| crystal | case | functional | remark | avg. cation Bader charge, cation layer no. 7 from positive polar face [e] | avg. cation Bader charge, cation layer no. 8 from positive polar face [e] |
|---|---|---|---|---|---|
| Pca2_1 HfO2 (011) slab in vacuum (8 cation layers) | polar axis: c, surface substitution: one O by 2 F, substitutions per face: 1, cell area: 37 Å² | r²SCAN+rVV10 | not checked against measurements; it may have no barrier to the lower form; only metastable | 2.69 | 2.65 |
| a free-standing (100) film of 8 cation layers cut from polar orthorhombic (Pca21) Hf0.5Zr0.5O2 | polar axis c, Hf and Zr in alternate planes, bare | r²SCAN+rVV10 | not checked against measurements | 2.66 | 2.59 |
| Pca2_1 ZrO2 (101) slab in vacuum (8 cation layers) | polar axis c, with 1 × (O²⁻ added on the positive face and O²⁻ taken off on the negative face) per 37 Å² cell | r²SCAN+rVV10 | not checked against measurements | 2.66 | 2.59 |